First-principles data

Calculations on an As atom (bonded to 1 Si at 2.42 Å and 3 In at 2.67 to 2.74 Å; bonded to the added Si; 1.9 Å into the InAs from the interface) at an In dangling bond (backed by two As and one O) with Si in place of the In (charge +1; spin moment 1 μB; 0.1 Å into the InAs from the interface) in a stack of In-terminated InAs(001)/HfO2 heterostructure with r2SCAN ΔSCF on HSE06 geometries (remark: atoms' shifts narrowly missed their lab check; one small model of the interface; the mean of any spin-split line) yield an E_B(As 3d, with defect) − E_B(As 3d, same atom without defect) of 0.20 eV.
With r2SCAN with semicore states, we obtain for a Ga atom (bonded to 4 O at 1.80 to 1.88 Å) in a-InGaZnO (In:Ga:Zn = 2:1:2) (quenched, defect-free, sample ID 7) (remark: such values missed their lab check; a learned potential made the glass) a ⁷¹Ga quadrupolar coupling constant C_Q of -17.4 MHz.
With r2SCAN-D4/SMD//B3LYP-D4, we obtain for the aqueous oxidation of the Si-Si bond of SiF3-Si(GeH3)3 (a cluster model of SiGe) by H2O2 (3 further explicit waters, etchant at 1 mol/L, multistep oxidation) (remark: this method missed its lab check; the change with temperature is unreliable) a base-10 logarithm of the per-bond Eyring rate in s⁻¹ at 80 °C and an etchant concentration of 1 mol L⁻¹ of 6.5.
Calculations on RhCl(PF3)2 adsorbed on the Rh(111) surface precovered with 10.2 × 10^14 O atoms/cm² (surface cell area 1.57 nm²) with RPBE//rev-vdW-DF2 (remark: the same calculation in rev-vdW-DF2 missed its lab check on clean surfaces) yield a surface binding energy of the adsorbate, E_b (negative if bound) of -0.12 eV.
Calculations on the reaction Al(acac)(CH3)2* → Al(CH3)2* + acac* on Al/Cu-terminated θ-CuAl2(101) (acac: acetylacetonate) with r2SCAN+rVV10//rev-vdW-DF2 (remark: this method puts whole depositions too far uphill) yield a reaction energy with each species adsorbed separately of 0.38 eV.
With RPBE//r2SCAN+rVV10, we obtain for the etch reaction LaCl3(s) + H2(g) → LaHCl2(g) + HCl(g) of bulk LaCl3 [P63/m] (remark: only r2SCAN+rVV10 has a lab check's verdict) an overall ΔE per removed atom of 3.83 eV.
Calculations on a Ga atom (bonded to 5 O at 1.95 to 2.23 Å and 1 Ga at 2.61 Å; 1.9 Å from the defect's centre; 2.1 Å into the β-Ga2O3 from the interface) at an O vacancy (charge 0; 0.8 Å into the β-Ga2O3 from the interface) in a stack of amorphous Al2O3 on β-Ga2O3(-201) with HSE06 ΔSCF (remark: atoms' shifts narrowly missed their lab check; one small model of the interface; the glass has partly ordered) yield a core-level Ga 2p binding-energy shift relative to the mean line inside the β-Ga2O3 without the defect of -0.30 eV.
Calculations on a Zn atom (bonded to 4 O at 1.96 to 2.13 Å; 4.1 Å from the defect's centre; 1.3 Å into the amorphous Al2O3 from the interface) at C on O's site with added H (charge +7; 2.8 Å into the amorphous InGaZn4O7 from the interface) in a stack of a-Al2O3 on a-InGaZn4O7 with r2SCAN ΔSCF on HSE06 geometries (remark: atoms' shifts narrowly missed their lab check; one small model of the interface; includes a wider rearrangement of the stack; an unsure alignment; atoms move off their sites) yield an E_B(Zn 2p, with defect) − E_B(Zn 2p, same atom without defect) of 1.95 eV.
Calculations on an In atom (neighbours O at 2.13, 2.15, 2.16, 2.16 and 2.22 Å; H at 2.01 Å; nearest metal In at 3.19 Å; 2.01 Å from the defect) at an O vacancy holding one H (charge -1; as H on metal; the missing O was bonded to 3 In; nearest metals In at 2.0 Å, In at 2.1 Å, In at 2.3 Å, In at 3.1 Å and In at 3.3 Å) in amorphous In-Ga-Zn oxide (In:Ga:Zn = 4:1:1) with r²SCAN (remark: not checked against measurements; a learned potential made the glass; metals trap two of the electrons, and in HSE06 such forms are almost never as stable as charge +1; includes a lasting rearrangement of the glass; without the cell's charged background, about 0.2 eV higher per unit of positive charge; with the core hole its sign may differ) yield an initial-state chemical shift of the In 1s binding energy from its mean in the defect-free film of 0.08 eV and an initial-state In 1s core-level binding energy shift relative to the same atom in the defect-free structure of 0.13 eV.
Calculations on the etch step (*N)2(*NH)SiBr + HCl(g) → (*N)2(*NH)SiCl + HBr(g) (HCl replacing Br) on (0001)-oriented β-Si3N4 covered by NH2 and NH species at respective areal densities of 6.0 and 6.0 per nm² (1.50 nm² surface cell) with HSE06-D3(BJ)//r2SCAN+rVV10 yield a computed electronic gap of the starting thin slab model, counting surface states of 4.42 eV, a position of the slab's highest filled level prior to reaction, with the vacuum level set to zero of -5.16 eV, a LUMO level of the slab before the etch step (E_vac = 0) of -0.74 eV, a computed post-step slab gap (thin slab, incl. surface states, free of gaseous products) of 4.36 eV, a slab HOMO energy vs. vacuum after reaction, with any gas-phase product removed of -5.13 eV and a lowest unoccupied eigenvalue of the reacted slab, referenced to the vacuum level, with no gas-phase products present of -0.77 eV.
With GGA-PBEsol, we obtain for the Ag impurity on the (111) surface of cubic aluminum [Fm-3m, no. 225] ((332) vicinal, no reconstruction, step B (close-packed, triangular microfacet), 13.1 Å terraces, Ag_ad on the terrace (fcc hollow), 1 Ag/8.5 Å of step) a perpendicular distance d_⊥ above the bulk-terminated terrace of 1.89 Å and a closest Ag-Al contact of 2.55 Å.
With r²SCAN, we obtain for Ag on Mg's site in MgO [Fm-3m] (net spin 1 μB at charge 0 and 0 μB at charge -1) (remark: such values missed their lab check) an emission linewidth at 0 K for electron capture by the 0 charge state of 0.71 eV and a PL FWHM (0 K, hole capture, initial charge -1) of 0.59 eV.
With RPBE, we obtain for Cu on an interfacial Si site (coincidence interface, Si-terminated CoSi2(111) / Ti(0001)) (one solute per 0.86 nm² of interface, lattice-matched at 7:12 surface cells with a 10.9° twist, mismatch strain of -2.2% and -2.2% taken up by Ti) (remark: the same calculation in r2SCAN missed its lab check; an idealized interface, with no sites tried inside the Ti; the partner has distorted; the interface was relaxed in a higher electronic state; the conductor would break within itself first) a Rice-Wang change in work of separation per solute atom, solute on the CoSi2 fracture surface (negative if embrittling) of 0.04 eV.
With TASK, we obtain for an H interstitial near the Si3N4/GaN(1-100) interface (depth of 4.6 Å in amorphous Si3N4 from interface 2, 1 N neighbor(s) in charge state +1, 1 Si neighbor(s) in charge state -1) (remark: one site in one model; a metastable level in HSE06; the same calculation in HSE06 missed its lab check) a thermodynamic charge transition level ε(0/-1) referenced to the GaN valence band maximum of 1.06 eV.
With harmonic transition-state theory on optB88-vdW//rev-vdW-DF2, we obtain for the surface reaction CH3CHCH2* → CH2CHCH2* + H* over PtSi(011), Si-terminated, axes b < a < c, with a preadsorbed Pt density of 12.7 per nm² (surface cell area 1.58 nm²) (remark: the same calculation in rev-vdW-DF2 missed its lab check on clean surfaces' barriers; the layer has a lower arrangement that the search missed; the surface itself rearranges; counts from the reactant's rearranged layer; the layer is metastable) a log10 of the fraction of gas-phase collisions with the surface that lead to reaction at 300 °C of -0.3.
Calculations on Si_3≡Si• + Cl near the HfSiO4/Si(001) interface (0.6 Å deep in Si, interface 2, bottom Si(001)/HfSiO4 interface) with r²SCAN (remark: one site in one model; the site was built around H, so may be tight; a lower structure may be missing; not checked against measurements) yield a passivation reaction energy referenced to molecular Cl2 (E_F at Si mid-gap, negative = exothermic) of -2.66 eV and a HCl passivation energy E_pass with 1/2 H2 evolved (E_F = E_v + E_g/2 of Si, exothermic if negative) of -1.69 eV.